Computed values

MACE-MPA-0+D3(BJ) (machine-learned potential) gives Cu2InAlO4 [C2/m, no. 12] an atomic volume of 12.0 Å^3/atom. PET-OMAD-S (machine-learned potential) predicts that BaCaSi4 [P2/m, no. 10] has an atomic volume of 22.8 Å^3/atom. DFT (PBE) predicts that GaSn [P6_3/mmc, no. 194] has an atomic volume of 25.0 Å^3/atom. DFT (PBEsol) predicts that Hf2TiN3 [I4/mmm, no. 139] has an atomic volume of 10.8 Å^3/atom.